Simulation summary

r²SCAN run on fcc Cu Σ11 (332)[11̄0] symmetric tilt grain boundary containing In solute, one solute atom per 1.20 nm² (remark: not checked against measurements) finished: free-surface segregation energy, ΔE_seg^FS, relative to substitutional solute in bulk Cu, for the lowest-energy site on either fracture surface (negative = segregation favored) = -1.31 eV